DFT results

When a Co_Ti center in antiferrodistortive SrTiO3 (net charge -1, spin quantum number 2, approx. C1 local symmetry) is calculated with DD-PBE0 on HSE06 geometries (remark: the ground state is unsure; some of the distortion may be the host's own), the total cobalt spin population is 3.12 electrons, the total oxygen spin population is 0.80 electrons, the total strontium spin population is -0.01 electrons and the total titanium spin population is 0.09 electrons.